First-principles data

Q: What does r2SCAN give for CaAl2Ge2O8 in P-3?
A: The density is 3.43 g/cm³, the energy above competing phases is 42 meV/atom and the cohesive energy is 5.72 eV/atom.

Q: What does r2SCAN give for half-Heusler TiPtSn in F-43m?
A: The density is 10.14 g/cm³, the energy above competing phases is -259 meV/atom and the cohesive energy is 5.48 eV/atom.

Q: What does r2SCAN give for hexagonal NbInS2 in P-6m2?
A: The density is 5.60 g/cm³, the energy above competing phases is 38 meV/atom, the cohesive energy is 4.69 eV/atom and the states at Fermi level is 0.40 per eV per atom.

Task: estimate the r2SCAN result for CdAl4As4S in Imm2.
Answer: density 3.95 g/cm³, energy above competing phases 5 meV/atom and cohesive energy 3.66 eV/atom